Simulation summary

tetragonal (P42/nmc) HfO2 with Zr on 25% of the cation sites, the dopants occupying adjacent cation planes in turn, normal to the c axis of the polar phase, stress-free, Hf24Zr8O64 cell
functional: r2SCAN+rVV10
remark: not checked against measurements
bulk modulus (Voigt–Reuss–Hill average): 206 GPa
shear modulus (Voigt–Reuss–Hill average): 75 GPa

(2,4-dimethylpentadienyl)(ethylcyclopentadienyl)ruthenium adsorbed on α-cristobalite SiO2(101) with 4.9 single silanols per nm², coverage 0.61 per nm², intact
functional: rev-vdW-DF2//r2SCAN+rVV10
remark: the same calculation in r2SCAN+rVV10 missed its lab check
adsorption energy, defined as E(adsorbate/surface) − E(surface) − E(free adsorbate): -0.93 eV

amorphous InGaZnO4 with a low mass density of 5.53 g cm⁻³, Zn atom (bonded to 4 O; 3.03 Å from the defect) at an O vacancy holding one H (charge -1; as H on metal; the missing O was bonded to 1 In, 2 Ga and 1 Zn; nearest metals Ga at 1.8 Å, In at 2.5 Å, Ga at 2.5 Å, Zn at 2.7 Å and Zn at 2.9 Å)
functional: DFT (r2SCAN)
remark: such values missed their lab check; a learned potential made the glass; it may ionize in a larger cell; metals trap two of the electrons, and in HSE06 such forms are almost never as stable as charge +1; includes a lasting rearrangement of the glass
⁶⁷Zn NMR quadrupolar coupling parameter C_Q: -22.2 MHz
asymmetry parameter η of the electric field gradient tensor: 0.64

β-AuCd
functional: LAK
remark: not checked against measurements; the lattice has imaginary phonons at 295 K in one or more functionals
ballistic-limit conductance per cross-sectional area, current crossing the (001) plane: 0.808 ×10¹⁵ S/m²
ballistic-limit conductance per cross-sectional area, current crossing the (110) plane: 0.793 ×10¹⁵ S/m²
ballistic-limit conductance per cross-sectional area, current crossing the (111) plane: 0.824 ×10¹⁵ S/m²
orientation-averaged ballistic conductance per unit area: 0.803 ×10¹⁵ S/m²

magnesium aluminium oxide spinel, Be_Al defect
functional: r2SCAN with HSE06 band edges + a polaron self-interaction correction
remark: this method missed its lab check on levels
ZPL (e⁻ capture at q = 0): 4.85 eV
E_rel (e⁻ capture at q = 0): 1.35 eV
mean phonon energy ħω for electron capture at q = 0: 77 meV
lower bound on the Huang–Rhys factor S for electron capture in charge state 0: 17.4
classical ΔEb for nonradiative electron capture at charge 0: 2.28 eV
emission FWHM at room temperature for electron capture in charge state 0: 0.80 eV

non-polar Pbcn phase of HfO2 with 12.5% of the cations replaced by Al and 3.12% of the O sites vacant for charge compensation, stress-free, one quasi-random Hf28Al4O62 cell
functional: HSE06 on r2SCAN+rVV10 geometries
remark: not checked against measurements; a more distorted form of the stress-free polar phase is lower
HOMO offset relative to the polar orthorhombic Pca2_1 phase, with levels aligned at the anions: -0.26 eV
anion-aligned conduction band edge, with the polar Pca21 phase's conduction band edge as zero: -0.18 eV

metal-insulator-metal stack (amorphous Al2O3, Mo(110) electrodes, O excess of 6.2 atoms/nm²), Mo atom (bonded to 1 O at 2.21 Å, 8 Mo at 2.53 to 3.30 Å and 1 Al at 2.78 Å; 2.0 Å from the defect's centre; in the electrode's outer plane) at an O vacancy (1.2 Å outside the electrode's outer plane) in a stack
functional: PBEsol ΔSCF on r2SCAN geometries
remark: atoms' shifts narrowly missed their lab check; one small model of the interface; the stack has a lower, rebuilt form
Mo 3d core-level shift relative to the same atom in the defect-free structure: -0.29 eV
Mo 3d ΔBE, initial-state part (with defect minus without, same atom): -0.33 eV
final-state component of the Mo 3d CLS vs. the same atom in the defect-free cell: 0.04 eV

free-standing wurtzite (P6_3mc) AlN(11-20) slab with 16 cation layers, bare
functional: r2SCAN+rVV10
remark: not checked against measurements
average bond distance in metal layer 7 counting inward from the surface (mean of top and bottom): 1.888 Å
average bond distance in metal layer 8 counting inward from the surface (mean of top and bottom): 1.888 Å

clean (111) surface of iridium, Cl atom (in Cl2In; bonded to In) of reacted InCl3 (split into Cl2In (on Ir) and Cl (on Ir)), coverage 0.98 per nm²
functional: r2SCAN ΔSCF on r2SCAN+rVV10 geometries
remark: not checked against measurements; other products may be lower; a charge-transfer final state, so the main line may lie higher
Cl 2p3/2 core-level shift (CLS) from Cl bound to In in gas-phase InCl3 after conversion to the vacuum scale by adding the adsorbate-free surface's work function: -2.50 eV
final-state relaxation contribution to the Cl 2p3/2 chemical shift from chlorine bonded to indium in the free InCl3 molecule, vacuum-referenced by adding the adsorbate-free surface's work function: -2.01 eV

CHCHCHCHCH + O → CHCHCHCHC + OH reaction with all species adsorbed on Ru(10-11)
functional: RPBE//rev-vdW-DF2
barrier height from the separately adsorbed reactants: 1.26 eV

Cl occupying the oxygen site in amorphous 3:2:1 In-Ga-Zn oxide, at an O site originally bonded to Ga at 1.86 Å, Ga at 1.95 Å, In at 2.15 Å
functional: DFT (r2SCAN)
remark: a learned potential made the glass; not checked against measurements; one site in one model; includes a lasting rearrangement of the glass; in a larger cell the conduction band may take its electrons
charge-state transition level (1+/1-) under the CBM: -1.35 eV

a-InGaZnO (In:Ga:Zn = 4:2:3), In atom (bonded to 6 O at 2.13 to 2.38 Å), defect-free, quenched sample 4
functional: r2SCAN with semicore states
remark: such values missed their lab check, which had only other elements; a learned potential made the glass
¹¹⁵In C_Q: 253 MHz

InSe monolayer, free-standing, with one top-side Se point vacancy and one Rh atom, where it lands from above, in a periodic sheet of 63 atoms
functional: HSE06+rVV10 on r2SCAN+rVV10 geometries
ε_HOMO relative to E_vac on the atom's side: -6.23 eV
lowest unoccupied molecular orbital (LUMO) energy with respect to the vacuum on the atom's side of the sheet: -4.75 eV

gas-phase reaction Si(NMe2)3(OtBu) → Si(NMe2)3(OH) + Me2C=CH2
functional: transition-state theory on CCSD(T)//PBE0-D3(BJ)
remark: not checked against measurements
lg(k∞/s⁻¹) at T = 200 °C: -13.4
lg(k∞/s⁻¹) at T = 300 °C: -8.6
lg(k∞/s⁻¹) at T = 400 °C: -5.2

4H-carborundum, (As_Si + C_i) complex, 4H polytype, charge 0, spin 1/2, on the hexagonal site of Si, about Cs symmetry, nucleus: C with 1 C at 1.40 Å, 1 As at 1.77 Å and 3 Si at 1.98 to 2.22 Å, part of the defect and with the most spin
functional: r2SCAN on HSE06 geometries
net spin within the atom's Voronoi cell: 0.489 electrons

bare molybdenum(110), reaction Mo(cht)(CO)3 → Mo(cht)(CO)2* + CO* (Mo(cht)(CO)3 = tricarbonyl(cycloheptatriene)molybdenum) at a full inhibitor layer of pyridine (bound by pyridine → C5H4N* + ½ H2; 4.6 per nm²), less one molecule per cell,, 1.54 nm² cell, gas at 10 Pa
functional: transition-state theory on r2SCAN+rVV10
remark: not checked against measurements; a spectator ligand has slipped on or left its metal; from a constrained structure, not a true saddle; the inhibitors move aside, over an unknown barrier; the top may be a constrained point on the way into the layer; with estimated vibrations
log10 of the net turnover frequency in s⁻¹ at 150 °C, neglecting competing reactions: -9.7
log10 of the net turnover frequency in s⁻¹ at 250 °C, neglecting competing reactions: -8.5
log10 of the net turnover frequency in s⁻¹ at 350 °C, neglecting competing reactions: -7.7